DFT results

1. FrNa₂PS₄ in #121: r2SCAN+rVV10 shifted to the HSE06 gap RI (long-wavelength limit) 1.94, electronic part of the relative permittivity (ε_el) 3.75, index of refraction at 589 nm 1.99, zero-frequency electronic birefringence Δn(0) 0.012, birefringence value (Δn) at λ = 589 nm 0.013, V_d 24
2. Gd₆BCl₁₂ in #148: r2SCAN+rVV10 shifted to the HSE06 gap RI (long-wavelength limit) 2.81, electronic part of the relative permittivity (ε_el) 7.90, index of refraction at 589 nm 2.70, zero-frequency electronic birefringence Δn(0) 0.460, birefringence value (Δn) at λ = 589 nm 0.007, threshold energy for direct absorption of 1 per micrometer 0.59 eV
3. Tl5IF4 in C2/m: r2SCAN shifted to the HSE06 gap+SOC RI (long-wavelength limit) 2.33, electronic part of the relative permittivity (ε_el) 5.44, index of refraction at 589 nm 2.55, zero-frequency electronic birefringence Δn(0) 0.226, birefringence value (Δn) at λ = 589 nm 0.328, threshold energy for direct absorption of 1 per micrometer 2.65 eV
4. K4HI2Cl in P2/m: r2SCAN+rVV10 shifted to the HSE06 gap RI (long-wavelength limit) 1.67, electronic part of the relative permittivity (ε_el) 2.77, index of refraction at 589 nm 1.70, zero-frequency electronic birefringence Δn(0) 0.013, birefringence value (Δn) at λ = 589 nm 0.015, V_d 27